When LaMn3(SeO2F)(SeO3)7 (P1) is calculated with HSE06, the mean atomic volume is 16 Å³/atom.